Formula & Symmetry & Theory & Height of the branch point above the valence-band top [eV] \\
\hline
AlRbF$_{4}$ & P4/mmm & an estimate of the branch point (r2SCAN) & 3.75 \\